DFT results

amorphous 1:1:2 indium-gallium-zinc oxide, O atom (bonded to 2 Ga and 1 Zn; 3.66 Å from the defect) at an O vacancy (charge 0; the missing O was bonded to 2 Ga and 1 Zn; nearest metals Zn at 1.5 Å, Ga at 1.8 Å, Ga at 2.1 Å, Zn at 3.1 Å and Zn at 3.3 Å) by DFT-r2SCAN (remark: not checked against measurements; a learned potential made the glass; includes a lasting rearrangement of the glass; with the core hole its sign may differ) → initial-state O 1s core-level binding energy shift relative to the O average in the defect-free film -0.22 eV, initial-state O 1s core-level shift (CLS) from the same atom's binding energy in the pristine structure -0.03 eV